First-principles data

compound & system & theory & remark & quadrupole coupling C_Q of ⁷¹Ga [MHz] & field-gradient asymmetry η \\
\hline
a-InGaZnO4 obtained at a quenching rate of 270 K ps⁻¹ & Ga atom (bonded to 4 O at 1.84 to 1.91 Å), quenched, defect-free, sample ID 2 & r²SCAN & such values missed their lab check; a learned potential made the glass; the sign means little, as η is near 1 & -17.2 & 0.91 \\
amorphous In-Ga-Zn oxide (In:Ga:Zn = 1:3:2) & Ga atom (bonded to 4 O; 3.38 Å from the defect) at interstitial H (charge +1; as a hydroxyl; nearest metals Ga at 2.3 Å, Zn at 2.4 Å, Ga at 3.3 Å, Zn at 3.3 Å and Zn at 3.4 Å) & r²SCAN & such values missed their lab check; a learned potential made the glass & 7.3 & 0.72 \\
amorphous oxide with a metal composition of In:Ga:Zn = 1:2:1 & Ga atom (neighbours O at 1.86, 1.87, 1.88 and 1.93 Å; nearest metal Ga at 2.89 Å; 2.59 Å from the defect) at an O vacancy (charge +2; the missing O was bonded to 1 In and 2 Ga; nearest metals Ga at 2.0 Å, In at 2.4 Å, Ga at 2.6 Å, Zn at 2.6 Å and In at 3.2 Å) & LAK on r2SCAN geometries & such values missed their lab check; a learned potential made the glass; includes a lasting rearrangement of the glass & 29.1 & 0.74 \\